Simulation summary

At the HISS level, interstitial C near the SiO2/4H-SiC interfaces on both polar faces (model 3) (5.0 Å into the amorphous SiO2 from interface 2, the C face, (000-1), of 4H-SiC against SiO2, bonded to 1 O + 1 Si at charge +2, bonded to 1 O + 2 Si at charge -2) (remark: one site in one model; includes a wider rearrangement of the stack; not converged with the cell's size; the same calculation in HSE06 missed its lab check) shows an effective U for charge state +1 of -0.33 eV. According to HISS, V_O near the amorphous-Al2O3/ZnO(11-20) interface (0.6 Å into the ZnO from interface 2, at a site bonded to 1 Al + 3 Zn) (remark: one site in one model; the same calculation in HSE06 missed its lab check) has an effective U for charge state +1 of -0.39 eV. At the r2SCAN level, a Ge vacancy near the interface of GeO2 on Ge(001) (7.9 Å into the Ge from interface 1, at a site bonded to 4 Ge) (remark: one site in one model; not converged with the cell's size; the same calculation in HSE06 missed its lab check) shows an effective U for charge state 0 of 0.32 eV, an effective U for charge state -1 of 0.14 eV and an effective U for charge state -2 of 0.51 eV. According to HISS, interstitial In near the interface of amorphous Al2O3 on amorphous InGaZn4O7 (4.5 Å into the amorphous Al2O3 from interface 2, bonded to 6 O at charge +3, bonded to 1 Al + 1 O at charge +1) (remark: one site in one model; the same calculation in HSE06 missed its lab check) has an effective U for charge state +2 of -1.12 eV. At the TASK level, interstitial H near the interface of Si2N2O on Si(001) (2.7 Å into the Si from interface 1, bonded to 1 N at charge +1, bonded to 1 Si at charge -1) (remark: one site in one model; its depth differs with its charge; the same calculation in HSE06 missed its lab check) shows an effective U for charge state 0 of -0.50 eV. According to HISS, Zn_Hf near the a-HfO2/a-InGaZn4O7 interface (2.5 Å into the amorphous HfO2 from interface 1, at a site bonded to 7 O) (remark: one site in one model; involves a charge at which the stack's own anions bond to each other; not converged with the cell's size; the same calculation in HSE06 missed its lab check) has an effective U for charge state +1 of -0.94 eV. According to TASK, nitrogen vacancy near the interface of silicon (001) with Si3N4 (2.3 Å into the amorphous Si3N4 from interface 2, at a site bonded to 3 Si) (remark: one site in one model; includes a wider rearrangement of the stack; the carrier is trapped on other atoms nearby; its rebonding leaves an atom further out short of a bond; the same calculation in HSE06 missed its lab check) has an effective U for charge state 0 of 0.17 eV. According to HISS, a single nitrogen vacancy near the interface of fully strained Al0.5Ga0.5N on (0001)-oriented GaN (1.5 Å into the Al0.5Ga0.5N from interface 2, the N face, (000-1), of GaN against Al0.5Ga0.5N, at a site bonded to 2 Al + 2 Ga) (remark: one site in one model; the same calculation in HSE06 missed its lab check) has an effective U for charge state +2 of -0.06 eV, an effective U for charge state +1 of 2.85 eV and an effective U for charge state 0 of 0.27 eV. At the HISS level, extra H atom at an interstitial site near the amorphous HfO2/amorphous SiO2 interface (3.4 Å into the amorphous SiO2 from interface 1, bonded to 1 O at charge +1, bonded to 1 Si at charge -1) (remark: one site in one model; the same calculation in HSE06 missed its lab check) shows an effective U for charge state 0 of -3.25 eV. According to HISS, O_i near the o-Hf0.5Zr0.5O2(100)/a-Al2O3 interface (4.4 Å into the amorphous Al2O3 from interface 1, bonded to 3 Al at charge 0, bonded to 3 Al at charge -2) (remark: one site in one model; the defect moves or rebonds away from this site; not converged with the cell's size; a charge may be bound only by the small cell; its depth differs with its charge; the same calculation in HSE06 missed its lab check) has an effective U for charge state -1 of -1.18 eV. At the HSE06 level, interstitial O in amorphous In-Ga-Zn oxide (In:Ga:Zn = 1:1:2) (at a site where it rests at charge 0 as a peroxide ion, with O bonded to In at 2.17 Å, Zn at 2.25 Å, In at 2.31 Å, and O bonded to Zn at 1.95 Å, In at 2.12 Å) (remark: a learned potential made the glass; not checked against measurements, and a related check on crystals missed; a single hole may be bound too weakly; one site in one model) shows an effective correlation energy U_eff of -0.57 eV. At the r2SCAN level, an O vacancy near the interface of Hf0.5Zr0.5O2/SiO2 on Si(001) (1.3 Å into the amorphous SiO2 from interface 4, the lower (001) face of Si against SiO2, at a site bonded to 2 Si) (remark: one site in one model; the same calculation in HSE06 missed its lab check) shows an effective U for charge state +1 of -1.20 eV. At the r2SCAN level, a Ga dangling bond (backed by three N) near the interface of Si3N4 on GaN(1-100) (0.6 Å into the GaN from interface 1) (remark: one site in one model; the same calculation in HSE06 failed its lab check on Si and SiC) shows an effective U for charge state 0 of 0.56 eV. According to HSE06, a Si vacancy near the SiO2/Si0.75Ge0.25(110) interface (Si0.75Ge0.25 strained to Si) (2.6 Å into the Si0.75Ge0.25 from interface 2, at a site bonded to 2 Ge + 2 Si) (remark: one site in one model; includes a wider rearrangement of the stack; this method missed its lab check) has an effective U for charge state -1 of 0.33 eV. According to TASK, extra O atom at an interstitial site near the amorphous HfO2/amorphous InGaZnO4 interface (5.5 Å into the amorphous HfO2 from interface 2, bonded to 2 Hf + 1 O at charge +2, bonded to 3 Hf at charge -2) (remark: one site in one model; the defect moves or rebonds away from this site; its depth differs with its charge; the same calculation in HSE06 missed its lab check) has an effective U for charge state +1 of -0.25 eV and an effective U for charge state 0 of 1.28 eV. At the TASK level, V_Ga near the Al2SiO5/GaN(0001) interface (6.1 Å into the GaN from interface 1, the Ga face, (0001), of GaN against Al2SiO5, at a site bonded to 4 N) (remark: one site in one model; the defect moves or rebonds away from this site; not converged with the cell's size; a broken-symmetry spin state; the same calculation in HSE06 missed its lab check) shows an effective U for charge state +2 of 0.08 eV. According to TASK, Ga on Si's site near the interface of amorphous SiO2 on amorphous InGaZnO4 (0.1 Å into the amorphous SiO2 from interface 1, at a site bonded to 4 O) (remark: one site in one model; involves a charge at which the stack's own anions bond to each other; not converged with the cell's size; the same calculation in HSE06 missed its lab check) has an effective U for charge state 0 of 1.04 eV. At the HISS level, V_O near the a-Al2O3/bixbyite-In2O3(001) interface (0.1 Å into the bixbyite In2O3 from interface 2, at a site bonded to 1 Al + 2 In) (remark: one site in one model; the same calculation in HSE06 missed its lab check) shows an effective U for charge state +1 of -0.73 eV. According to r2SCAN, near-interfacial Cl_i defect in a SiO2/Si3N4 stack (2.5 Å into the amorphous SiO2 from interface 2, bonded to 1 N at charge +1, bonded to 1 Si at charge -1) (remark: one site in one model; its depth differs with its charge; the same calculation in HSE06 missed its lab check) has an effective U for charge state 0 of 1.04 eV. According to HISS, a Si vacancy near the HfO2/Si(001) interface (0.3 Å into the Si from interface 2, the lower (001) face of Si against HfO2, at a site bonded to 2 O + 2 Si) (remark: one site in one model; the defect moves or rebonds away from this site; includes a wider rearrangement of the stack; the same calculation in HSE06 missed its lab check) has an effective U for charge state +1 of -2.30 eV and an effective U for charge state 0 of 2.44 eV. According to HSE06, Pt on Si's site near the interface of pseudomorphic Si0.75Ge0.25 on Si(001) (1.9 Å into the Si from interface 1, at a site bonded to 4 Si) (remark: one site in one model) has an effective U for charge state +1 of 0.21 eV, an effective U for charge state 0 of 0.60 eV and an effective U for charge state -1 of 0.35 eV. At the HSE06 level, extra H atom at an interstitial site near the amorphous Al2O3/amorphous SiO2 interface (2.6 Å into the amorphous Al2O3 from interface 1, bonded to 1 O at charge +1, bonded to 2 Al at charge -1) (remark: one site in one model; includes a wider rearrangement of the stack; the H stays a proton, with its electrons on the stack's own atoms; its depth differs with its charge; this method missed its lab check) shows an effective U for charge state 0 of -2.46 eV. According to HISS, an O vacancy near the Al2O3/Ga-terminated GaAs(001) interface (5.9 Å into the amorphous Al2O3 from interface 2, the lower cation-terminated (001) face of GaAs against Al2O3, at a site bonded to 3 Al) (remark: one site in one model; includes a wider rearrangement of the stack; a lower structure may be missing; the same calculation in HSE06 missed its lab check) has an effective U for charge state +1 of -1.38 eV. According to HSE06, near-interface V_Ge in a SiO2/Si0.5Ge0.5(001) stack (Si0.5Ge0.5 strained to the Si lattice) (9.1 Å into the Si0.5Ge0.5 from interface 2, at a site bonded to 2 Ge + 2 Si) (remark: one site in one model; not converged with the cell's size; this method missed its lab check) has an effective U for charge state 0 of 0.50 eV.